cobalt platinum fluoride CoPtF<sub>6</sub> (R-3, rhombohedral), nickel-for-cobalt substitution, site fraction 1/4
functional: r2SCAN
net magnetic moment of the simulation cell (spin only): 11 μ_B
maximum local spin moment: 2.688 μ_B

Ta<sub>5</sub>Nb<sub>4</sub>Pt intermetallic, (110)-oriented slab, thickness ≈ 9 Å, indexed as {110} in the underlying cubic cell
functional: HSE06
calculated band-gap energy: 0.00 eV

Ti<sub>4</sub>Fe intermetallic (I4/m, tetragonal), (100)-oriented surface, 7.1 Å slab
functional: PBEsol
calculated band-gap energy: 0.00 eV

Ga2S2Te (Cc), (010) surface, 13.9 Å film
functional: HSE06
mean nearest-neighbor separation: 2.306 Å
film thickness (nucleus to nucleus): 13.39 Å
minimum distance between any two atoms: 2.071 Å

beryllium zinc telluride BeZnTe<sub>2</sub> (I-42d, tetragonal)
functional: PBEsol
elastic Debye temperature θ<sub>D</sub>: 270.9 K

hafnium arsenide HfAs (R3m, rhombohedral), neutral interstitial carbon atom, calculated in a cell of 28 atoms
functional: HSE06
D(E) averaged from about 0.4 eV below to about 0.4 eV above E<sub>F</sub>: 0.207 states/eV per atom

Cu<sub>4</sub>Co<sub>2</sub>SiGeO<sub>10</sub> (Cm, monoclinic)
functional: PBEsol
remark: doubtful
ΔE<sub>mix</sub> vs. C2/m Cu<sub>2</sub>CoSiO<sub>5</sub> and C2/m Cu<sub>2</sub>CoGeO<sub>5</sub>: 0.855 meV/atom

Nb4AsP3 (Pmm2), neutral As vacancy (site 1 of 2), 32-atom cell, from the pure elements
functional: PET-MAD-S 1.6+D3(BJ) (machine-learned potential)
formation energy E<sub>f</sub>: 3.73 eV

Sc<sub>4</sub>N<sub>2</sub>Se<sub>3</sub> (C2/m, monoclinic), neutral scandium monovacancy (11-fold site), calculated in a cell of 27 atoms
functional: MS-PBEl
remark: doubtful: the moment doesn't fit the electron count, so bands are partly filled on this k-mesh
net magnetic moment of the simulation cell (spin only): 1.366 μ_B
maximum local spin moment: 0.505 μ_B

stannite Cu<sub>2</sub>HgSnSe<sub>4</sub> (I-42m, tetragonal)
functional: r2SCAN50
calculated width of the largest electronic gap close to E<sub>F</sub>: 2.951 eV
calculated E<sub>LUMO</sub> − E<sub>HOMO</sub>: 2.951 eV
observed: band gap = 0.17 eV (tetragonal)

Mg<sub>6</sub>Se<sub>2</sub>STe<sub>3</sub> (P31m, trigonal)
functional: HSE06
E<sub>form</sub>: -1.21 eV/atom

ruthenium metal (R-3m, rhombohedral), (11-20)-oriented surface, 6.7 Å slab
functional: r2SCAN+SOC
D(E) averaged from about 0.2 eV below to about 0.2 eV above E<sub>F</sub>: 1.225 states/eV per atom

Ti<sub>5</sub>MoCu<sub>2</sub> intermetallic (I4/mmm, tetragonal), (100)-oriented surface, 8.9 Å slab
functional: r2SCAN
D(E) averaged from about 0.2 eV below to about 0.2 eV above E<sub>F</sub>: 1.339 states/eV per atom

lanthanum zinc carbide LaZnC (C2/m, monoclinic), gold-for-zinc substitution, site fraction 1/8
functional: SCAN+rVV10
D(E) averaged from about 0.4 eV below to about 0.4 eV above E<sub>F</sub>: 0.655 states/eV per atom

Ti3Mo2Al2C3 (R3m), neutral C vacancy (site 3 of 3), 40-atom cell, from the pure elements
functional: SevenNet-0 (machine-learned potential)
formation energy E<sub>f</sub>: 1.77 eV

Pb3Zr2TiO9 (Amm2), neutral Zr vacancy, 30-atom cell
functional: r2SCAN
mean radial displacement of the defect's first coordination shell (positive outward): 0.159 Å
maximum change in position of a host atom: 0.808 Å